Simulation summary

Formula  Symmetry  Case  Theory  Remark  Result
Hf3S2Se8Sn2  P-3m1, no. 164  lead at the tin position (Pb_Sn), 1 in every 6 substituted  rVV10  -  substitution energy E_sub 1.1 eV
AgGaO2  Pna21, no. 33  (010) face, 3.5 Å thin film  DFT-PBEsol  -  ionization energy 6.3 eV
Hf2TiS5Se  Cm  -  rVV10  -  enthalpy of formation -1.5 eV atom⁻¹
AlHfNiPd  P63mc, no. 186  (11-20) face, 10.4 Å thin film  DFT-PBEsol  -  density of states N(E) averaged over approximately EF ± 0.2 eV 0.666 states/eV per atom
ScZrRuFe  F-43m  (110) surface, 11.1 Å film  HSE03  doubtful: it includes the strain energy of another functional's geometry  surface formation energy 1.4 J m-2
LaZrPd2  P4/mmm  (110) surface, 4.7 Å film  TM  -  WF 2.9 eV
BaRh2Zn2  I4/mmm, no. 139  strontium at the barium position (Sr_Ba), 1 in every 5 substituted  r2SCAN+SOC  -  density of states N(E) averaged over approximately EF ± 0.4 eV 0.496 states/eV per atom
AgLaPb  P63mc, no. 186  -  DFT-PBEsol  -  volume 26 Å^3/atom
alpha-cristobalite GeO2  P41212  (001) surface, 5.4 Å film  DFT-r2SCAN  -  surface formation energy 1.7 J m-2
Sc6TaO12  R-3  (10-11) surface, 11.8 Å film  DFT-HSE06  -  density of states N(E) averaged over approximately EF ± 0.2 eV 0.270 states/eV per atom
Au3MnPd12  P4/mmm, no. 123  zinc at the palladium position (Zn_Pd) (site 5 of 5), 1 in every 24 substituted  DFT-r2SCAN  -  substitution energy E_sub -1.3 eV
In3MoZr4  P4/mmm, no. 123  neutral indium monovacancy (V_In) (13-fold site), supercell size: 32 atoms  DFT-PBEsol  -  density of states N(E) averaged over approximately EF ± 0.4 eV 0.663 states/eV per atom
C5HfTa3W  I4mm, no. 107  -  rev-vdW-DF2  -  density of states N(E) averaged over approximately EF ± 0.2 eV 0.325 states/eV per atom
Cu2Se4SnTl2  Fmm2, no. 42  (110) face, 4.0 Å thin film  DFT-r2SCAN  -  surface formation energy 0.2 J m-2
PtRh3Sr2  R-3m, no. 166  -  vdW-DF-cx  -  density of states N(E) averaged over approximately EF ± 0.4 eV 0.960 states/eV per atom
RhCu2In  P4/mmm  Hg substituting for In, 1 in 8  DFT-PBEsol  -  density of states N(E) averaged over approximately EF ± 0.4 eV 0.306 states/eV per atom